Calculated properties

Sn on free-standing graphene with an O_4 divacancy (O substituting rim carbons) by r2SCAN+rVV10 (remark: this method missed its lab check) => adsorption energy at the most stable site, relative to the isolated atom (positive = bound) 1.18 eV, transition-state energy relative to the isolated atom, for passage through the sheet 0.78 eV, formation energy at the most stable site, referenced to bulk Sn 2.21 eV, E_f of the penetration transition state (μ_Sn = bulk Sn) 4.17 eV, ΔE_min (ref. adatom on pristine sheet) -0.72 eV, energy difference between the penetration transition state and an adatom on the pristine sheet, positive if the transition state is higher 1.24 eV
Ru adatom on freestanding h-BN monolayer with one B vacancy and 3 O substituents on its rim by rev-vdW-DF2 on r2SCAN+rVV10 geometries (remark: the same calculation in r2SCAN+rVV10 missed its lab check) => adsorption energy at the most stable site, relative to the isolated atom (positive = bound) 0.92 eV, transition-state energy relative to the isolated atom, for passage through the sheet 0.96 eV, ΔE_min (ref. adatom on pristine sheet) 0.23 eV, energy difference between the penetration transition state and an adatom on the pristine sheet, positive if the transition state is higher 2.11 eV
one Li atom on a substrate-free 1T-PtSe2 single layer with an isolated Se vacancy in the upper atomic plane of Se by RPBE on r2SCAN+rVV10 geometries (remark: the same calculation in r2SCAN+rVV10 missed its lab check) => adsorption energy at the most stable site, relative to the isolated atom (positive = bound) 2.37 eV, transition-state energy relative to the isolated atom, for passage through the sheet -1.19 eV, ΔE_min (ref. adatom on pristine sheet) -0.66 eV, energy difference between the penetration transition state and an adatom on the pristine sheet, positive if the transition state is higher 0.52 eV
Ga single atom on defective free-standing graphene with one C vacancy by rev-vdW-DF2 on r2SCAN+rVV10 geometries (remark: the same calculation in r2SCAN+rVV10 missed its lab check) => adsorption energy at the most stable site, relative to the isolated atom (positive = bound) 4.23 eV, transition-state energy relative to the isolated atom, for passage through the sheet -2.54 eV, ΔE_min (ref. adatom on pristine sheet) -3.21 eV, energy difference between the penetration transition state and an adatom on the pristine sheet, positive if the transition state is higher -1.52 eV
one Zn adatom on unsupported graphene with a tri-vacancy by rev-vdW-DF2 on r2SCAN+rVV10 geometries (remark: the same calculation in r2SCAN+rVV10 missed its lab check) => adsorption energy at the most stable site, relative to the isolated atom (positive = bound) 2.00 eV, ΔE_min (ref. adatom on pristine sheet) -1.87 eV
single Cu adatom on freestanding graphene with one C vacancy, lattice expanded 6% in both in-plane directions by rev-vdW-DF2 on r2SCAN+rVV10 geometries (remark: the same calculation in r2SCAN+rVV10 missed its lab check) => adsorption energy at the most stable site, relative to the isolated atom (positive = bound) 5.15 eV, transition-state energy relative to the isolated atom, for passage through the sheet -4.92 eV, ΔE_min (ref. adatom on pristine sheet) -4.52 eV, energy difference between the penetration transition state and an adatom on the pristine sheet, positive if the transition state is higher -4.29 eV
single Re atom on freestanding 1H-phase WS2 monolayer with two S vacancies on opposite faces at nearest sites by RPBE on r2SCAN+rVV10 geometries (remark: the same calculation in r2SCAN+rVV10 missed its lab check; a second code binds it more weakly) => adsorption energy at the most stable site, relative to the isolated atom (positive = bound) 3.26 eV, transition-state energy relative to the isolated atom, for passage through the sheet -0.14 eV
atomic C (one atom) on free-standing graphene with a single-ring hexavacancy lined by 6 N atoms in place of its rim carbons by r2SCAN+rVV10 (remark: barely checked against measurements) => adsorption energy at the most favorable site (isolated-atom reference, positive if exothermic) 4.06 eV
single V atom on freestanding pristine monolayer WSe2 in the 1H phase by rev-vdW-DF2 on r2SCAN+rVV10 geometries (remark: the same calculation in r2SCAN+rVV10 missed its lab check; a lower state that displaces an atom of the sheet isn't counted) => adsorption energy at the most stable site, relative to the isolated atom (positive = bound) 2.09 eV
cubic Ir (iridium) (space group No. 225), interstitial C paired with Cu substituting for Ir, 108-atom host supercell by DFT-r2SCAN (remark: not checked against measurements) => binding energy E_b in the most energetically favorable arrangement identified (positive values indicate attraction) 0.429 eV
one Li atom on a free-standing 1H-WSe2 sheet with an O impurity on one Se site of the upper surface by HSE06+rVV10 on r2SCAN+rVV10 geometries (remark: the same calculation in r2SCAN+rVV10 missed its lab check) => adsorption energy at the most stable site, relative to the isolated atom (positive = bound) 1.70 eV, transition-state energy relative to the isolated atom, for passage through the sheet 2.13 eV, ΔE_min (ref. adatom on pristine sheet) -0.52 eV, energy difference between the penetration transition state and an adatom on the pristine sheet, positive if the transition state is higher 3.31 eV
one Ti atom on free-standing graphene with a four-atom hole (one C and its three neighbours) whose 6 rim atoms each carry one H by r2SCAN+rVV10 (remark: this method missed its lab check) => adsorption energy at the most stable site, relative to the isolated atom (positive = bound) 2.69 eV, transition-state energy relative to the isolated atom, for passage through the sheet -2.50 eV, formation energy at the most stable site, referenced to bulk Ti 2.19 eV, E_f of the penetration transition state (μ_Ti = bulk Ti) 2.37 eV, ΔE_min (ref. adatom on pristine sheet) -1.19 eV, energy difference between the penetration transition state and an adatom on the pristine sheet, positive if the transition state is higher -1.00 eV
single Cu atom on unsupported 1H-phase WS2 monolayer with a pore left by removing one W and its full shell of six S by HSE06+rVV10 on r2SCAN+rVV10 geometries (remark: the same calculation in r2SCAN+rVV10 missed its lab check; the empty opening is metastable) => adsorption energy at the most stable site, relative to the isolated atom (positive = bound) 4.73 eV, ΔE_min (ref. adatom on pristine sheet) -3.77 eV
Al (space group Fm-3m), H-H pair (interstitial H), 108-site supercell, 2.79 Å apart, sharing 1 host neighbour, each H beside 4 Al by PBEsol on rescaled r2SCAN geometries (remark: not checked against measurements; takes r2SCAN's k-mesh correction, which is too large for this functional) => binding energy (positive for attraction) -0.029 eV
lone chromium atom on a free-standing one-layer 1H-WS2 membrane with one missing S atom in the top face by HSE06+rVV10 on r2SCAN+rVV10 geometries (remark: the same calculation in r2SCAN+rVV10 missed its lab check) => adsorption energy at the most stable site, relative to the isolated atom (positive = bound) 2.70 eV, transition-state energy relative to the isolated atom, for passage through the sheet 2.75 eV, ΔE_min (ref. adatom on pristine sheet) -1.87 eV, energy difference between the penetration transition state and an adatom on the pristine sheet, positive if the transition state is higher 3.58 eV
Ru single atom on defective free-standing graphene with one C vacancy by rev-vdW-DF2 on r2SCAN+rVV10 geometries (remark: the same calculation in r2SCAN+rVV10 missed its lab check) => adsorption energy at the most stable site, relative to the isolated atom (positive = bound) 9.02 eV, transition-state energy relative to the isolated atom, for passage through the sheet -5.01 eV, ΔE_min (ref. adatom on pristine sheet) -7.20 eV, energy difference between the penetration transition state and an adatom on the pristine sheet, positive if the transition state is higher -3.18 eV
one Cr atom on free-standing pristine monolayer 1T-SnS2 by RPBE on r2SCAN+rVV10 geometries (remark: the same calculation in r2SCAN+rVV10 missed its lab check) => adsorption energy at the most stable site, relative to the isolated atom (positive = bound) 2.92 eV, transition-state energy relative to the isolated atom, for passage through the sheet -0.53 eV
one Rh atom on freestanding single-layer h-BN with an isolated B monovacancy by RPBE on r2SCAN+rVV10 geometries (remark: the same calculation in r2SCAN+rVV10 missed its lab check) => adsorption energy at the most stable site, relative to the isolated atom (positive = bound) 7.99 eV, transition-state energy relative to the isolated atom, for passage through the sheet -5.34 eV, ΔE_min (ref. adatom on pristine sheet) -7.39 eV, energy difference between the penetration transition state and an adatom on the pristine sheet, positive if the transition state is higher -4.75 eV
Pt/InSe monolayer with one upper-face Se monovacancy (one Pt atom, no substrate) by r2SCAN+rVV10 (remark: this method missed its lab check) => adsorption energy at the most stable site, relative to the isolated atom (positive = bound) 7.19 eV, transition-state energy relative to the isolated atom, for passage through the sheet -3.90 eV, formation energy at the most stable site, referenced to bulk Pt -1.08 eV, E_f of the penetration transition state (μ_Pt = bulk Pt) 2.21 eV
one Mo atom on free-standing monolayer 1H-MoS2 with Re in place of one Mo by r2SCAN+rVV10 (remark: this method missed its lab check; a lower state that displaces an atom of the sheet isn't counted) => adsorption energy at the most stable site, relative to the isolated atom (positive = bound) 2.75 eV, formation energy at the most stable site, referenced to bulk Mo 3.24 eV, ΔE_min (ref. adatom on pristine sheet) -1.57 eV
cubic Cu (copper) (space group No. 225), interstitial C paired with Ta substituting for Cu, 108-atom host supercell by DFT-r2SCAN (remark: not checked against measurements) => binding energy E_b in the most energetically favorable arrangement identified (positive values indicate attraction) 0.912 eV
one hafnium atom on an unsupported 1H-WS2 monolayer with two neighbouring sulfur vacancies on the upper side by rev-vdW-DF2 on r2SCAN+rVV10 geometries (remark: the same calculation in r2SCAN+rVV10 missed its lab check) => adsorption energy at the most stable site, relative to the isolated atom (positive = bound) 6.33 eV, transition-state energy relative to the isolated atom, for passage through the sheet -1.80 eV, ΔE_min (ref. adatom on pristine sheet) -4.31 eV, energy difference between the penetration transition state and an adatom on the pristine sheet, positive if the transition state is higher 0.22 eV
one Cu atom on free-standing monolayer 1H-WSe2 with two Se vacancies, one in each face and as close as they can be by RPBE on r2SCAN+rVV10 geometries (remark: the same calculation in r2SCAN+rVV10 missed its lab check) => adsorption energy at the most stable site, relative to the isolated atom (positive = bound) 1.90 eV, transition-state energy relative to the isolated atom, for passage through the sheet 0.85 eV, ΔE_min (ref. adatom on pristine sheet) -1.45 eV, energy difference between the penetration transition state and an adatom on the pristine sheet, positive if the transition state is higher 1.30 eV
one palladium adatom on unsupported graphene with a 555–777 reconstructed divacancy by r2SCAN+rVV10 (remark: this method missed its lab check) => adsorption energy at the most stable site, relative to the isolated atom (positive = bound) 2.26 eV, transition-state energy relative to the isolated atom, for passage through the sheet 2.52 eV, formation energy at the most stable site, referenced to bulk Pd 2.17 eV, E_f of the penetration transition state (μ_Pd = bulk Pd) 6.95 eV, ΔE_min (ref. adatom on pristine sheet) -0.75 eV, energy difference between the penetration transition state and an adatom on the pristine sheet, positive if the transition state is higher 4.03 eV